trigonal Na3LiBe2H8 (space group P-3m1) was studied in r2SCAN, where its atomic volume equals 9.7 Å3/atom.
triclinic C26H32B2N2P2 (space group P-1) was studied in r²SCAN+rVV10, where its atomic volume equals 9.6 Å3/atom.
Within r²SCAN+rVV10, monoclinic Na2PuBr2Cl4 (space group C2/m) is found to have an atomic volume of 28.5 Å3/atom.
Within r2SCAN, cubic Os2MnAl (space group Fm-3m) is found to have an atomic volume of 13.3 Å3/atom.
CrMn2Co (space group Fm-3m) was studied in r2SCAN, where its atomic volume equals 12.7 Å3/atom.
tetragonal Cs2CrI4 (space group I4/mmm) was studied in r²SCAN+U+rVV10, where its atomic volume equals 43.8 Å3/atom.
CrRh5Zn2 (space group I4/mmm) was studied in r2SCAN, where its atomic volume equals 13.5 Å3/atom.
Sc2MgHf (space group P4/mmm) was studied in r2SCAN, where its atomic volume equals 23.4 Å3/atom.